Calculated properties

LiAl(CN<sub>2</sub>)<sub>2</sub> [No. 122], (110) surface by DFT-r2SCAN => E<sub>surf</sub> 0.74 J/m2
La<sub>7</sub>Ti<sub>8</sub>O<sub>24</sub> [No. 155] by DFT-r2SCAN (remark: the magnetic order is undecided) => magnetic moment 0.13 μB/atom
WMoS4 [R3m] by r2SCAN+rVV10 => magnetic moment 0.00 μB/atom
Ba2Sr2LaAl3Ta2O15 [R-3m] by DFT-HSE06 => calculated lowest direct bandgap 5.02 eV
Ruddlesden–Popper Ba<sub>3</sub>Zr<sub>2</sub>O<sub>7</sub> by an optimally tuned hybrid (PBE-based, with a spin-orbit correction) => calculated difference between the minimum direct gap and the fundamental gap with the optimally tuned hybrid functional 0.13 eV
LiAg<sub>2</sub>Ge [No. 225] by DFT-r2SCAN => magnetic moment 0.00 μB/atom
Ti2W3Mo5Re4 [P4/mmm], (107) surface by DFT-PBEsol => E<sub>surf</sub> 3.31 J/m2
Mn<sub>3</sub>SbTe<sub>2</sub> [No. 8] by DFT-r2SCAN => modulus of rigidity (G) 8 GPa, Young's modulus E 22 GPa
Sc2HfTaOs4 [P4/mmm] by phonons alone in PBEsol, at 300 K => electron MFP at 300 K 41.3 nm
CsRb<sub>2</sub>Ag<sub>2</sub>GaS<sub>4</sub> [No. 14] by DFT-HSE06 => calculated E<sub>gap</sub> 3.21 eV
Y<sub>2</sub>BiTe<sub>2</sub> [No. 129], spin-orbit: if heavy by the Boltzmann equation for a metal (on r2SCAN's electron-phonon coupling, with PBEsol's spin-orbit correction) => intrinsic (phonon-limited) resistivity ρ<sub>e</sub>-ph at T = 300 K (r²SCAN plus SOC correction, if any) 26.94 μΩ cm, electron-phonon resistivity at 300 K along the direction of highest conductivity 18.02 μΩ cm, electrical resistivity anisotropy ratio (max/min) 150.85, electron MFP at 300 K (r²SCAN, incl. SOC correction if any) 12.8 nm, τ<sub>Drude</sub> (300 K, r2SCAN, SOC-corrected where applicable) 12.5 fs, r2SCAN resistivity of a square wire of width 8 nm at 300 K, including any spin-orbit correction 46.5 μΩ cm
Sr<sub>2</sub>MgTeO<sub>6</sub> [No. 87] by PBE0 => volume per atom 12.4 Å^3/atom
YSnGe [No. 63], spin-orbit: if heavy by Ziman's formula (on r2SCAN's electron-phonon coupling, with PBEsol's spin-orbit correction) => (1/ρ)(dρ/dT) of the phonon-limited resistivity at 300 K in r2SCAN with any SOC correction 0.352 % per K
CrTaN2 [P63/mmc], (11-20) surface by DFT-PBEsol => E<sub>surf</sub> 2.63 J/m2
SiC [No. 58], (091) surface by DFT-r2SCAN => E<sub>surf</sub> 2.77 J/m2; vs measured: SiC (hexagonal, P63mc): mean surface energy 3 J/m²
LaBiO4 [C2/c], bands: hse06, direction: fastest, kelvin: 300, field: 300, length: 50 by ensemble Monte Carlo (on r2SCAN's valleys corrected by HSE06) => MC-simulated electron mobility μ<sub>n</sub> along the applied field 150 cm² V⁻¹ s⁻¹
Sr2AlNbO6 [Fm-3m], temperature: 300 by DFT-r2SCAN => κ<sub>L</sub> along c at 300 K (r2SCAN-BTE) 9.06 W/(m K)
KMoSbO<sub>5</sub> [No. 14] by r2SCAN+rVV10 => volume per atom 17.1 Å^3/atom
Mn<sub>2</sub>NiAl<sub>2</sub>B<sub>2</sub> [No. 65], u: 7.5, j: 0.82, double counting: fixed, bands: r2scan, kelvin: 600 by r2SCAN+DMFT at 600 K with U = 7.5 eV, J = 0.82 eV and a fixed double counting, paramagnetic, with an assumed rate for phonons (remark: with mostly assumed scattering) => DMFT-calculated dc resistivity in the PM phase at 600 K 86 μΩ cm
Ca<sub>3</sub>LaIr [No. 123] by DFT-r2SCAN => magnetic moment 0.00 μB/atom
LiMg6Ga3 [P63mc] by r2SCAN, from the optical spectrum => plasma frequency of the Drude term 3.88 eV
C12H9BNF5 [P1] by G₀W₀@r2SCAN, before the exciton => calculated G₀W₀ quasiparticle gap (excitonic effects neglected) 4.24 eV
CaRh<sub>2</sub>As<sub>2</sub> [No. 139], spin-orbit: if heavy by isotropic Eliashberg theory in r2SCAN => r2SCAN superconducting transition temperature from isotropic Eliashberg theory including any spin-orbit correction 3.1 K
α-TiO [No. 12] by DFT-r2SCAN => density 4.95 g/cm3, energy above the convex hull of competing phases 55 meV/atom, cohesive energy 6.51 eV atom⁻¹, Fermi-level density of states 0.12 per eV per atom; vs measured: density 4.93 g/cm³ (α, monoclinic, theoretical density); TiO (phase not stated): cohesive energy 1238.8 kJ/mol (standard enthalpy of atomisation at 298 K)
ordered LiW<sub>2</sub>O<sub>4</sub>I<sub>1.5</sub>Br<sub>3.5</sub> [No. 2] by r2SCAN+rVV10 => cutoff MFP giving half of the total lattice thermal conductivity at 300 K by the BTE with the r2SCAN meta-GGA 7.9 nm, average lattice thermal conductivity κ<sub>L</sub> at 300 K without isotope scattering (Boltzmann transport equation, r2SCAN) 2.59 W/(m K), r2SCAN BTE 4ph share of heat-carrying phonon scattering at T = 300 K 12.0 %, lattice contribution to the thermal conductivity at 300 K, maximized over direction (Boltzmann equation, r2SCAN functional) 3.85 W/(m K)
SnBi<sub>4</sub>Sb<sub>4</sub>Se [No. 79] by r2SCAN+rVV10 => hyperbolic bandwidth 0.10 eV, C* 1, CIE 1976 lightness (L*) 92, a* 0.00, CIE 1976 colour parameter b* 0.0, solar absorptance of a flat surface 23 %
TlCuS [P4/nmm] by DFT-HSE06 => calculated E<sub>gap</sub> 0.66 eV
Sr4TiTa3O12 [Im-3m] by DFT-r2SCAN => formation energy from the elements -3.23 eV atom⁻¹
Cs<sub>2</sub>InSe<sub>2</sub>I [No. 119] by r2SCAN+rVV10 => magnetic moment 0.00 μB/atom
Ag<sub>2</sub>Al [No. 63] by r2SCAN+rVV10 => density 8.28 g/cm3, energy above the convex hull of competing phases 5 meV/atom, cohesive energy 3.41 eV atom⁻¹, Fermi-level density of states 0.26 per eV per atom; vs measured: Ag2Al (Mg type (hP2), P63/mmc): density 8.12 g/cm³
Cu<sub>3</sub>AgP<sub>8</sub> [No. 7] by DFT-r2SCAN => volume per atom 16.8 Å^3/atom
ThTeS [R3m] by MPB, on r2SCAN with the gap of HSE06 => shortest wavelength with anomalous dispersion in a waveguide 759 nm